Computed values

(100) NiAgCu2 surface (space group I-4m2), 7.4 Å film | r2SCAN+rVV10 | work function Φ: 4.6 eV